First-principles data

| Formula | Case | Method | Remark | Result |
|---|---|---|---|---|
| clean (110) surface of NiAl | surface Ni atom (bonded to 6 Al and 4 Ni, and to Cl of the adsorbate; 0.2 Å below the adsorbate-free surface's top heavy atom; one of 2 alike) beside reacted Cl2 (split into 2 × Cl (on Al and Ni)), coverage 1.08 per nm² | PBEsol ΔSCF on r2SCAN+rVV10 geometries | its lab check passed, but had no case like this; other products may be lower | nickel 2p3/2 electron binding energy below the Fermi level after calibration against a single experimental peak 852.48 eV; Ni 2p3/2 BE shift from the substrate signal -0.39 eV |
| bare NiSi(010), in the setting Pnma, whose b is the shortest axis | surface Ni atom (bonded to 4 Si, and to C of the adsorbate; 0.3 Å above the adsorbate-free surface's top heavy atom) beside intact adsorbed CO, coverage 0.89 per nm² | RPBE ΔSCF on r2SCAN+rVV10 geometries | its lab check passed, but had no case like this; the thin slab distorts; the surface is metastable, as it has a lower form; its calibration, in a metal, may not carry over | nickel 2p3/2 electron binding energy below the Fermi level after calibration against a single experimental peak 853.65 eV |